optB86b-vdW on r²SCAN geometries predicts that interstitial osmium diffusion in ZrN in No. 225 (remark: not checked against measurements) has a migration barrier (in all three dimensions) of 0.44 eV, a solution energy at the highest saddle (against bulk Os) of 10.40 eV, an energy of the true interstitial above the lowest form, where it takes a host atom's site of 0.00 eV and a migration barrier as a true interstitial, never resting on a host atom's site of 0.44 eV.